DFT results

DFT-HSE06 gives AgZrRuRh (space group F-43m) a bulk modulus of 180 GPa.